- GaZnSr (Imm2): PBEsol (remark: without LO-TO splitting) maximum zone-center phonon frequency (no LO-TO splitting) 174 cm-1
- LaCo4Al3 (R-3m): HSE06 bulk modulus B$_{0}$ 122 GPa